Calculated properties

Formula; Space group; Case; Functional; Remark; Result
LaCoGe3; I4mm; Sn substituting for Ge (5-fold site), 1 in 15; r2SCAN; -; "cell length a 4.373 Å; c 9.895 Å; avg. dopant–NN distance 2.453 Å; lattice volume change on a per-atom basis 1.890 %"
(1 1 1)-oriented PuRh₃ surface; Pm3̄m; 11.4 Å film; PBEsol; -; surface energy σ 2.10 J/m²
FePt2Ni; I-4m2; (100) surface, 3.7 Å film; r2SCAN; -; electron work function 4.98 eV
(0 0 1)-oriented CsO₄Br surface; I4₁/amd; 18.5 Å film; PBEsol; -; ionization potential (IP) 7.31 eV
Ru2IrCuAl4; P4/mmm; -; HSE06; -; DOS within ~0.4 eV of EF 0.196 states/eV per atom
TaWMo; I4mm; -; HISS+SOC; -; "DOS within ~0.2 eV of EF 0.358 states/eV per atom; Fermi velocity averaged over the Fermi surface 7.379 10⁵ m/s"
(1 0 0)-oriented Ti₂Te₃ surface; C2/m; 18.0 Å film; HSE06; doubtful; calculated Eg^dir 0.428 eV
Sn₅S₂Se₈; C2/m; isolated sheet, 2 layers; PBEsol+D3; -; electron affinity 5.25 eV
PdIn₂; I4/mcm; neutral point defect Pdᵢ, 24-atom cell, In-rich; r2SCAN; -; E_f 1.61 eV
Sc₂CF₂; R3̄m; -; rev-vdW-DF2; -; volume per atom 13.2 Å³ per atom
(112̄0)-oriented BeZnTe₂ surface; P3m1; 8.2 Å film; HSE06; -; ionization potential (IP) 5.90 eV
HfNiGe₂; P4/nmm; -; PBEsol; -; formation energy from the elements -0.59 eV/atom
HfO₂; P4₂/nmc; point defect W_Hf, 6.25% W; PBEsol; -; "net magnetic moment of the simulation cell (spin only) 2 μ_B; maximum site-projected spin moment 1.069 μ_B"
Sc₄Ag₂CuAl; R3̄m; point defect Au_Ag, 1 in 8; r2SCAN; -; "cell length a 4.767 Å; c 23.30 Å; ⟨dNN⟩ (dopant site, 14-fold coordination) 3.106 Å; lattice volume change on a per-atom basis -0.182 %"
RuO₂; P4₂/mnm; point defect Mo_Ru, 1 in 8; r2SCAN; -; "cell length a 4.527 Å; c 3.081 Å; ⟨dNN⟩ (dopant site, 6-fold coordination) 1.936 Å; lattice volume change on a per-atom basis 1.272 %"
MgHf₄Zn; P4/mmm; -; PBEsol; -; volume per atom 20.5 Å³ per atom
CaLa₂SbN; P4/mmm; neutral point defect V_N, 40-atom cell; r2SCAN; -; "average nearest-neighbor outward relaxation at the defect site 0.050 Å; largest atomic shift in the host crystal 0.125 Å"
Mg₂PdAl; P6₃/mmc; -; PET-OMAD-S (machine-learned potential); -; volume per atom 17.8 Å³ per atom
Ge₂Sb₄S₃Te₅; Cm; point defect P_S (site 1 of 3), 1 in 9; rVV10; -; calculated energy gap between occupied and unoccupied states 0.000 eV
chalcopyrite CuAlSe₂; -; point defect Fe_Cu, 1 in 8; PBEsol+SOC; -; "net magnetic moment of the simulation cell (spin only) 3.064 μ_B; maximum site-projected spin moment 2.661 μ_B; maximum absolute site-resolved orbital moment m_orb 0.130 μ_B"
CsKIn₂Pb₂; P4mm; neutral point defect Csᵢ, 24-atom cell, from the pure elements; PET-OMat-S (machine-learned potential); -; E_f 0.79 eV
(112̄0)-oriented Hf₃ZrC₂N₂ surface; R3m; 6.5 Å film; HSE06; -; calculated bandgap energy 0.00 eV
Pt₂Zn₄AlSi; -; (112̄0) slab, about 10 Å thick (on the ordered crystal's own axes), with Ni for the outermost Pt; PBEsol; -; "mean distance to the closest neighbouring atom 2.429 Å; geometric thickness (center to center of the outermost atoms) 8.566 Å; distance from a substituted site to the nearest host atom in the film 2.173 Å"
La₂AuAl₇; P4mm; point defect Pb_Al (site 2 of 5), 1 in 28; LDA; doubtful: it includes the strain energy of another functional's geometry; substitution energy 1.03 eV
Sr₂OsH₆; Fm3̄m; neutral point defect Osᵢ, 72-atom cell; r²SCAN+D3(BJ); -; "net magnetic moment of the simulation cell (spin only) 2 μ_B; maximum site-projected spin moment 0.734 μ_B"
ScAl2Si; I-4m2; (100) surface, 9.7 Å film; r²SCAN+D3(BJ); -; calculated bandgap energy 0.00 eV
ZrS₂Br₂; -; neutral point defect S_Br in a sheet, 30-atom cell; r2SCAN; doubtful; ionization potential (IP) 6.35 eV
Pb₃SSe₂; P1̄; -; LDA; -; "calculated widest DOS gap near the Fermi level EF 0.246 eV; calculated energy gap between occupied and unoccupied states 0.246 eV"
AgAl₆; R3̄m; point defect Pb_Ag, 1 in 4; PBEsol; -; DOS within ~0.4 eV of EF 0.365 states/eV per atom
ZrTiSe₂Te₂; -; point defect Sc_Zr in a sheet, 1 in 12; PBEsol; -; calculated energy gap between occupied and unoccupied states 0.000 eV
Au₂Ag; I4/mmm; -; BEEF-vdW; -; volume per atom 18.6 Å³ per atom
HfLi2Au2Hg; Cm; -; vdW-DF-cx; -; calculated bandgap energy 0.00 eV